Calculations on ordered Cd₀.₂₅Zn₀.₇₅O [P3m1] (start: HSE06, carriers: electrons) with G0W0 from HSE06 yield a G0W0 electron effective mass along the lightest direction of 0.20 mₑ, a m_e* (G0W0, heaviest direction) of 0.23 mₑ, an assured electron DOS mass m_de from one-shot GW of 0.21 mₑ, a G0W0 Fermi surface complexity factor for electrons of 1 and an assured N_v*K* for electrons from one-shot GW of 1.
Calculations on BaIn₄Te₇ [Pc] (start: r²SCAN, carriers: electrons) with G0W0 from r2SCAN yield a G0W0 electron effective mass along the lightest direction of 0.21 mₑ, a m_e* (G0W0, heaviest direction) of 0.95 mₑ, an assured electron DOS mass m_de from one-shot GW of 0.42 mₑ, a G0W0 Fermi surface complexity factor for electrons of 1.4 and an assured N_v*K* for electrons from one-shot GW of 1.4.